Calculated properties

Formula	Space group	System	Method	Quadrupole coupling eQVzz/h of ²⁷Al [MHz]	Net spin on the atom (in its Voronoi cell) [electrons]
wurtzite aluminium nitride	No. 186	Si–Ti defect pair (Si_Al–Ti_Al), charge +1, spin 1/2, about C1 symmetry, nucleus: Al with 4 N at 1.86 to 1.95 Å, 3.15 Å from the atom with the most spin	r2SCAN on HSE06 geometries	4.63	0.004